Simulation summary

LDA run on fcc cobalt (001), film thickness 19.1 Å finished: work function Φ = 5.06 eV; vs observed: Co (fcc, Fm-3m): work function 5 eV
PBE run on P2-type sodium cobalt oxide (11-20), film thickness 7.3 Å finished: work function Φ = 2.91 eV
PBE run on marcasite-type ruthenium diphosphide (110) (Pnnm), film thickness 7.7 Å finished: work function Φ = 4.80 eV
LDA run on GeSb2Se2Te2 (R3m), sheet, 2 layers (remark: doubtful) finished: work function Φ = 5.02 eV
LDA run on Fe3Co (100) (Pmma), film thickness 4.0 Å finished: work function Φ = 4.79 eV
PBEsol run on CaSi, (100) film, about 11 Å thick, with Ba for the outermost Ca finished: work function Φ = 2.75 eV
LDA run on BiSc3Se2Te3S, neutral Sc vacancy (next to 3 Se and 3 Te) in a sheet, calculated in a cell of 20 atoms (remark: doubtful) finished: work function Φ = 6.34 eV
r2SCAN run on BaSn5, (11-20) film, about 8 Å thick finished: work function Φ = 3.70 eV
LDA run on CoNiSi2 (010) (Pmc2_1), film thickness 5.8 Å finished: work function Φ = 4.25 eV
LDA run on Li5TlIn (11-20) (R3m), film thickness 4.6 Å finished: work function Φ = 3.16 eV
r2SCAN run on 4Hb-tantalum diselenide, freestanding sheet, 5-layer-thick film finished: work function Φ = 4.79 eV
PBE run on CoNiCu (100) (C2/m), film thickness 12.2 Å finished: work function Φ = 5.21 eV